First-principles data

At the DFT (r2SCAN) level, AuCu6Pd [P4/mmm, tetragonal] shows a mean Bader basin volume (Pd) of 15.7 Å³, a mean Bader basin volume (Cu) of 11.3 Å³ and a mean Bader basin volume (Au) of 17.9 Å³. At the r²SCAN+rVV10 shifted to the HSE06 gap level, PdBaS2 [Cmcm, orthorhombic] shows a refractive index at 589 nm (along a) of 3.19, a refractive index at 589 nm (along b) of 2.36 and a refractive index at 589 nm (along c) of 3.35. At the DFT (r2SCAN) level, PtPdNb [Pmmm, orthorhombic] shows a mean Bader charge (Nb) of 1.35 e, a mean Bader charge (Pd) of -0.51 e and a mean Bader charge (Pt) of -0.84 e. According to DFT (r2SCAN), AlZrAg2 [Fm-3m, cubic] has a mean Bader basin volume (Ag) of 21.8 Å³, a mean Bader basin volume (Zr) of 14.6 Å³ and a mean Bader basin volume (Al) of 13.7 Å³. At the r²SCAN+rVV10 level, MnSb2S4 [C2/m, monoclinic] shows a field gradient Vzz (Mn) of -1.22 ×10²¹ V/m², a field gradient's asymmetry (Mn) of 0.54, a quadrupole coupling size (Mn) of 9.77 MHz, a highest NQR line (Mn) of 2.79 MHz, a field gradient Vzz (Sb) of -20.7 ×10²¹ V/m² and a field gradient's asymmetry (Sb) of 0.15. At the DFT (r2SCAN) level, BaRhAs2 [Fmm2] shows a unscreened plasma energy of free electrons of 2.99 eV, a least unscreened plasma energy over polarisations of 1.08 eV, a lowest plasmon of 11.38 eV, a sunlight absorbed by an opaque piece of 56 %, a daylight through a 10 nm film of 39 % and a width of hyperbolic range of 0.17 eV. According to DFT (r2SCAN), AlZn4Hf5 [P4/mmm, tetragonal] has an electrons per atom (filled shells, Hf 5d) of 3.5, a band centre from the Fermi level (filled shells, Hf 5d) of -2.23 eV, an electrons per atom (filled shells, Zn 3d) of 9.9, a band centre from the Fermi level (filled shells, Zn 3d) of -7.66 eV, an electrons per atom (filled shells, Al 3p) of 2.3 and a band centre from the Fermi level (filled shells, Al 3p) of -3.25 eV. At the DFT (r2SCAN) level, PdIr2V2 [P4/mbm, tetragonal] shows an electrons per atom (filled shells, V 3d) of 3.8, a band centre from the Fermi level (filled shells, V 3d) of -2.45 eV, an electrons per atom (filled shells, Ir 5d) of 7.9, a band centre from the Fermi level (filled shells, Ir 5d) of -3.80 eV, an electrons per atom (filled shells, Pd 4d) of 9.3 and a band centre from the Fermi level (filled shells, Pd 4d) of -2.90 eV.